{"formula": "iron boride Fe5B2", "sg": "Cmmm, No. 65", "xc": "r2SCAN+rVV10, with independent particles", "optical constant k of the film at 365 nm": 2.66, "thin-film refractive index (n) at λ = 365 nm": 2.52}